Computed values

Formula & Space group & Case & Theory & Remark & Result \\
\hline
MgO(100) at zero adsorbate coverage & - & ligand transfer O* + TiF4 → O-TiF3* + F*, which hands F to a top Mg atom (originally bonded to 5 O), 1.41 nm² surface cell & rev-vdW-DF2//r2SCAN+rVV10 & not checked against measurements; a higher saddle may lie on the way; the saddle may be that of another motion & energy barrier from the adsorbed state 2.05 eV; energy of the transition state relative to the isolated reactants 0.13 eV; backward reaction barrier 0.00 eV \\
reactant complex for gas-phase abstraction from WCl₅ by GeH₃ to give WCl₄ and GeH₃Cl & - & spin multiplicity 3 & PBE0-D3(BJ)//ωB97X-D3(BJ) & not checked against measurements; strong spin-orbit coupling is left out & enthalpy at 298 K with respect to the infinitely separated reactants -23.6 kJ mol⁻¹ \\
single Ti adatom on Ta(110) with both in-plane lattice constants reduced by 1.5% & - & - & transition-state theory on r2SCAN+rVV10 & not checked against measurements; functionals disagree on its spin & rate constant k_hop(25 °C) per path, easiest direction 9.6e+09 s⁻¹; rate constant k_hop(100 °C) per path, easiest direction 2.8e+10 s⁻¹; rate constant k_hop(250 °C) per path, easiest direction 9.4e+10 s⁻¹ \\
acid-mediated (H₃O⁺) hydrolytic scission of the Si–O bond in aqueous SiF₃-OSn(OH)₃ (a molecular model of tin silicate) & - & 3 additional explicit waters, etchant concentration 1 mol/L, associative mechanism, alternative to the lowest-energy path located & LC-ωPBE-D3(BJ)/SMD//B3LYP-D4 & this method missed its lab check; the metal has fewer neighbors than in many solids, so may react far more easily than its film; the metal may hold too few waters; forms with a further bridge, which can be much lower, were left out & ΔG‡ at 25 °C (maximum rise in G from the reactants or any prior minimum) 39.9 kJ mol⁻¹ \\
oxygen vacancy (V_O) in the vicinity of the SiO₂/Si(110) interface & - & within a-SiO₂, 3.4 Å beyond interface 2, first shell of 2 Si & HSE06 & one site in one model; a metastable level; the carrier is trapped on other atoms nearby; its rebonding leaves an atom further out short of a bond; this method missed its lab check & +2/+1 CTL with respect to the VBM of Si 0.42 eV; depth of the (+2/+1) transition level below the Si conduction band edge 0.71 eV; Fermi level above the amorphous SiO₂ VBM at which charge states +2 and +1 have equal formation energy 4.02 eV; EC − Et (+2/+1, a-SiO₂) 3.46 eV \\
uncovered Al(100) substrate & - & recoil ejection of Al from the surface, Al kicked along the outward surface normal, bonded by 12 Al-Al bonds, 2.03 Å beneath the topmost atom, 1.27 nm² supercell, T = 0 K & RPBE on r2SCAN geometries & the same calculation in r2SCAN missed its lab check on differences between elements' cohesive energies; not converged with the k-mesh & vertical dissociation energy for removing a neutral aluminum atom at fixed geometry 4.17 eV \\
amorphous HfO₂ surface with OH at an areal density of 6.7 nm⁻² & - & C atom (bonded to N and 3 C) of intact adsorbed tBuNH2, surface coverage 0.84 nm⁻² & HSE06 ΔSCF on r2SCAN+rVV10 geometries & not checked against measurements; one small patch, and a learned potential made the glass & core-level C 1s binding-energy shift (relative to C bonded to N and 3 C in gaseous tBuNH2) -0.43 eV \\
near-interface arsenic vacancy in the Al₂O₃/In-terminated InAs(001) stack & - & at 2.0 Å into InAs off interface 1, the cation-terminated InAs (001) upper face bordering Al₂O₃, with bonds to 4 In & TASK & one site in one model; includes a wider rearrangement of the stack; the defect moves or rebonds away from this site; not converged with the cell's size; the same calculation in HSE06 missed its lab check & effective electron correlation energy, U_eff, of the defect in charge state -2 -0.70 eV \\
α-quartz SiO2 & P3221 & C on O's site next to interstitial K, net spin 0 μB at charge +3 and 1 μB at charge +2 & HSE06 & it has rearranged away from the named sites; the same atoms are lower as another defect; the pair isn't bound at some charges; an unsure charge correction; one vibration describes it poorly; such barriers missed their lab check, and real ones can be far lower & classical hole trapping barrier from configuration-coordinate potential energy curves, defect charge +2 before capture 0.29 eV; Marcus-theory energy barrier to hole capture, initial charge +2 0.17 eV \\
(0001) surface of β-Si₃N₄ bearing 6.0 NH₂ and 6.0 NH per square nanometer & - & band of the Si-N stretch of NH2 bonded to Si (the higher in wavenumber of 2 such; 2 modes per cell) at the reacting site after the step N-H* + Hf(NEtMe)4 → N-Hf(NEtMe)3* + HNEtMe, cell area 1.5 nm² & r2SCAN+rVV10 & not checked against measurements; the product may have lower forms & per-cell infrared absorption intensity for light polarized normal to the surface 15 km/mol \\
V_O near the SiO₂/GaN interface on the polar faces of GaN & - & 1.1 Å into the amorphous SiO2 from interface 2, the N face, (000-1), of GaN against SiO2, total charge 0, reaction: Si-Si + H2O → Si-OH + H-Si & HSE06 & one path at one site in one model; the bonds that change differ from those named; not checked against measurements & relative energy of the initial state (zero: separated neutral site and H₂O gas molecule) -0.16 eV; energy of the transition state with respect to the neutral site plus free H₂O 1.95 eV; EFS − E(site⁰) − E(H₂O, gas) 0.21 eV \\
amorphous Al2O3 on amorphous SiO2 & - & Si atom (bonded to 1 H at 1.46 Å and 3 O at 1.59 to 1.69 Å; bonded to the added H; 0.1 Å into the amorphous Al2O3 from the interface) at an O vacancy with added 2 H (charge +2; 0.4 Å into the amorphous Al2O3 from the interface) in a stack & r2SCAN ΔSCF on HSE06 geometries & atoms' shifts narrowly missed their lab check; one small model of the interface; includes a wider rearrangement of the stack; the frozen core made Si's shifts 12% too large in test molecules & Si 2p CLS vs. the same atom with the defect absent 1.16 eV \\
GaAs (gallium arsenide) & #216 & Be interstitial at the As-core 30° Shockley partial dislocation, Burgers vector 1/6⟨112⟩, line along ⟨110⟩, glide plane (111), core structure: glide set, with its core atoms paired along the line, one defect per 16.0 Å of line & HSE06 on r2SCAN geometries & not checked against measurements & equilibrium charge state q at the dislocation core for EF = E_VBM + Eg/2 0.00 e; stable q (bulk site, EF − EV = Eg/2) 2 e; charge transition level ε(+2/0) in the bulk, relative to the VBM 0.76 eV \\
an extra B atom in amorphous Ti37Al27C36 & - & in one cell, at the highest saddle of the easiest endless path, with nearby atoms Al 2.15, Ti 2.21, Al 2.28, Ti 2.29 Å away & r2SCAN & a learned potential made the glass & B imaginary frequency, lowest of 3 modes, frozen-host approximation 192 cm-1; middle of the three B normal-mode frequencies in a rigid host 409 cm-1; vibration frequency of the stiffest of the three boron modes in a static host 595 cm-1 \\
clean β-Ga₂O₃(010) & - & ordered monolayer of the carboxylic acid C7H6O2 (R-COOH → RCOO* + H*, R = phenyl, H* on a surface anion), 2.91 molecules/nm², 2 per cell & rev-vdW-DF2 & - & ⟨N_bonds⟩ (molecule–surface) 2 per molecule; average O–Ga bond length (molecule–surface) 2.03 Å \\
F-43m InSb host with scandium incorporated at 3.12% of the indium lattice positions (4.5×10²⁰ cm⁻³) & - & neutral dopants in a periodic supercell, lattice constants fixed at the undoped r2SCAN+rVV10 values, without SOC & TASK on r2SCAN geometries & not checked against measurements & mean E − E_VBM of the Sc d level in the CB 1.85 eV; lowest energy of the scandium d level in the conduction band, referenced to the top of the valence band 1.61 eV; top of the Sc d states in the conduction band, measured from the valence band maximum 2.28 eV; proportion of states occupied in the conduction-band Sc d level 0.0 %; degree of localisation on Sc of the Sc d level in the conduction band 47 % \\
gas-phase dissociative electron attachment e⁻ + ZrPh(OMe)3 → ZrPh(OMe)2⁻ + OCH3 & - & - & r2SCAN-D4//ωB97X-D3(BJ) & not checked against measurements; a ground state's spin is unsure & thermochemical threshold at 0 K 4.40 eV \\
CaMgSi₂O₆ (amorphous) & - & one N2 molecule, at one cell's bottleneck, in a ring of 2 Mg, 4 Si and 6 O atoms, centred 1.74 Å from the nearest atom of the undisturbed glass, closest contact N to Mg 2.38 Å & r2SCAN+rVV10 & not checked against measurements; a learned potential made the glass; bonds of the glass change & gas permeation barrier, taken as the maximum insertion energy along the easiest path through the glass with respect to the free gas 1.92 eV; migration energy Em (deepest site to the peak of the lowest-barrier path across the glass) 1.79 eV; ZPE-corrected minus uncorrected permeation barrier 0.07 eV \\
fluorinated α-Al₂O₃(0001) with 10.2 F/nm² & - & ligand transfer F* + SiHCl(CH3)2 → Cl* + SiHF(CH3)2, which hands Cl to a top Al atom (originally bonded to 2 O and 2 F), 1.37 nm² surface cell & ωB97M-V//r2SCAN+rVV10 & r2SCAN+rVV10 missed its lab check on barriers; a more strongly bound state lies off this path; the starting site has a lower form & effective barrier including desorption, defined as the largest rise from any state to a later state 0.68 eV \\
Ni₃Si (trinickel silicide) & #221 & lanthanum impurity atoms dissolved, rich limits from the elemental reference phases or the onset of spontaneous vacancy formation, neglecting secondary compound phases & optB86b-vdW on r2SCAN geometries & the same calculation in r2SCAN missed its lab check; this route is in doubt & activation energy for Ni-vacancy-mediated diffusion at equilibrium under Ni-rich conditions, referenced to the most stable site 4.38 eV; equilibrium activation energy Q for diffusion via Ni vacancies in the Si-rich limit, measured from its lowest-energy site 1.37 eV \\
dissociation of adsorbed Si₃H₈ into adsorbed SiH₃SiHSiH₃ and adsorbed H on Ni-terminated δ-Ni₂Si(100), axes ordered b < a < c, at a PF₃ precoverage of 2.9 nm⁻² & - & surface cell area 1.05 nm² & r2SCAN+rVV10//rev-vdW-DF2 & not checked against measurements; the layer rearranges into a higher form than its reference, and a lower one may exist; an adsorbate has partly split; it may split as it lands & ΔrE for separately adsorbed species -0.54 eV \\
tetragonal (P42/nmc) Hf₀.₅Zr₀.₅O₂ doped with 6.25 at.% Sn (cation basis) & - & polar-phase (111) in-plane lattice, ε∥ = +2%, this phase in its lowest-energy epitaxial orientation, single quasirandom Hf₁₅Zr₁₅Sn₂O₆₄ supercell & r2SCAN & not checked against measurements; the tetragonal cell is distorted, and is tetragonal only on average & minimum pseudocubic lattice parameter 5.097 Å; intermediate-length cell edge in the pseudocubic setting 5.113 Å; longest pseudocubic lattice parameter 5.267 Å \\
VSi₂ (vanadium disilicide) & #180 & brittle cleavage parallel to the (0001) crystallographic plane, C40-type structure, split across a 2.11 Å interlayer gap, exposing vanadium and silicon on each face & r2SCAN & r2SCAN probably overstates the clean faces' magnetism & rigid decohesion energy at an opening of 1.05 Å 3.114 J/m2; rigid decohesion energy at an opening of 1.4 Å 3.613 J/m2; rigid decohesion energy at an opening of 1.9 Å 3.919 J/m2; rigid decohesion energy at an opening of 2.6 Å 4.100 J/m2; rigid decohesion energy at an opening of 3.6 Å 4.206 J/m2; rigid separation energy in the large-separation limit 4.261 J/m2 \\
B4 zinc oxide & - & Ir incorporated on the Zn sublattice, charge +1, spin 1, about Cs symmetry, nucleus: Zn with 4 O at 1.96 to 1.97 Å, 3.43 Å from the atom with the most spin, mean of 2 alike & PBEsol on HSE06 geometries & the isotropic part lacks core polarization & isotropic hyperfine coupling constant of ⁶⁷Zn 6.73 MHz; axial component (A∥ − A_iso)/2 of the ⁶⁷Zn hyperfine tensor 0.57 MHz \\